{"compound": "Al diffusion along the Σ17 (410)[001] symmetric tilt grain boundary in fcc Cu", "method": "r2SCAN meta-GGA", "remark": "this method missed its lab check", "segregation energy, E_seg, with respect to the most stable bulk site in Cu (negative for attraction) [eV]": -0.16}